Simulation summary

We ran r2SCAN on a Zn atom (bonded to 4 O; 3.95 Å from the defect) at interstitial H (charge +1; as a hydroxyl; nearest metals Ga at 2.4 Å, In at 2.6 Å, Ga at 2.8 Å, Ga at 2.9 Å and Zn at 3.0 Å) in InGaZnO4 in the amorphous state (remark: such values missed their lab check; a learned potential made the glass; includes a lasting rearrangement of the glass) and found that its electric quadrupole interaction constant C_Q(⁶⁷Zn) is -22.6 MHz and its quadrupole asymmetry parameter η is 0.69.